Simulation summary

Ga$_{2}$PSb [P3m1] by HSE03 → computed band gap 0.0 eV
SnZnO$_{2}$ [Aem2] by HSE06@PBE → computed band gap 2.4 eV